With r2SCAN+rVV10, we obtain for the etch step *Al + *OH + HF(g) + NH3(g) → *Al-F + H2O(g) + NH3(g) (HF turning OH into H2O, with NH3 as the proton's relay) on hydroxylated α-Al2O3(1-102), with 4.1 terminal OH and 4.1 bridging OH per nm² (1.22 nm² cell) (remark: the saddle covers only a later part of the step) a Al-F distance at the transition state (a bond that the reaction forms) of 1.74 Å, a N-H distance at the transition state (a bond that the reaction forms) of 1.01 Å, a O-H distance at the transition state (a bond that the reaction forms) of 1.00 Å, a fluorine–hydrogen separation in the transition state for the bond that breaks of 3.17 angstrom, a nitrogen–hydrogen separation in the transition state for the bond that breaks of 2.15 angstrom and an oxygen–aluminum separation in the transition state for the bond that breaks of 1.93 angstrom.